r2SCAN+rVV10 gives Rb1 Sb1 Zn1 (P63/mmc) a calculated band gap of 0.9 eV.

GGA-PBE predicts that Be2 Os1 Ta1 (Fm-3m) has an energy of formation of -0.1 eV per atom.